SnGe2Te3 (Immm) was studied in PET-OMat-S (machine-learned potential), where its formation energy equals -0.1 eV atom⁻¹.
SnGeSeS₃ (P1) (-1% [001] uniaxial strain) was studied in r²SCANh, where its calculated energy gap equals 2.8 eV.
Within PBE+D3(BJ), NbSnSe₄ (P3̄m1) is found to have a density of electronic states g(E) within roughly 0.2 eV on either side of the Fermi level of 0.378 states/eV per atom.
La₃Si₇ (Cmmm) (in the La₃Ge₇ lattice) was studied in GGA-PBE, where its density of electronic states g(E) within roughly 0.2 eV on either side of the Fermi level equals 0.552 states/eV per atom.